First-principles data

- Mo8 Ta1 W3 (space group Immm, #71), (001) face, 4.7 Å thick film: r2SCAN meta-GGA mean distance to the closest neighbouring atom 2.603 angstrom, height difference between the highest and lowest nuclei in the film 2.972 angstrom, min. internuclear distance 2.514 angstrom
- Mg1 S4 Se1 Zn4 (space group Imm2, #44): DD-r²SCANH calculated maximum bandgap in the neighbourhood of the Fermi energy 3.783 eV, calculated highest occupied to lowest unoccupied eigenvalue gap 3.783 eV